Calculated properties

Q: What does r2SCAN give for HfZr2Ir2PdAl3 (space group Amm2)?
A: The interband ε_2 averaged over 800–2500 nm is 27.

Task: estimate the r2SCAN result for Hf6NiBi2 (space group P-62m).
Answer: interband ε_2 averaged over 800–2500 nm 29

Task: estimate the r2SCAN result for Sr2Zn3Ga4Sn (space group P-4m2).
Answer: interband ε_2 averaged over 800–2500 nm 24

Task: estimate the r2SCAN result for Rh6GaAl5 (space group Cmmm).
Answer: interband ε_2 averaged over 800–2500 nm 19

Task: estimate the r2SCAN result for HfCoNiPt (space group Pmmm).
Answer: interband ε_2 averaged over 800–2500 nm 22

Q: What does r2SCAN give for Ti3CrIr2 (space group Cmmm)?
A: The interband ε_2 averaged over 800–2500 nm is 34.

Task: estimate the r2SCAN result for Ru2MnGa (space group P4/mmm).
Answer: interband ε_2 averaged over 800–2500 nm 35

Q: What does r²SCAN+rVV10 give for BaCaCuTe3 (space group Cmcm)?
A: The interband ε_2 averaged over 800–2500 nm is 9.1.

Task: estimate the r2SCAN result for Co2MoAl (space group P4/mmm).
Answer: interband ε_2 averaged over 800–2500 nm 34

Q: What does r2SCAN give for LaPdSn (space group Pnma)?
A: The interband ε_2 averaged over 800–2500 nm is 22.

Task: estimate the r2SCAN result for Ti8AgZn3 (space group P4/mmm).
Answer: interband ε_2 averaged over 800–2500 nm 29

Q: What does r2SCAN give for La3Pd2Zn2Si4 (space group Immm)?
A: The interband ε_2 averaged over 800–2500 nm is 28.

Task: estimate the r2SCAN result for Zr8Co2Pt (space group C2/m).
Answer: interband ε_2 averaged over 800–2500 nm 48

Q: What does r2SCAN give for YCoGe3 (space group Cmmm)?
A: The interband ε_2 averaged over 800–2500 nm is 21.

Q: What does r2SCAN give for Y6P5S (space group C2/m)?
A: The interband ε_2 averaged over 800–2500 nm is 0.19.

Task: estimate the r2SCAN result for LaPdSn2 (space group Cmcm).
Answer: interband ε_2 averaged over 800–2500 nm 24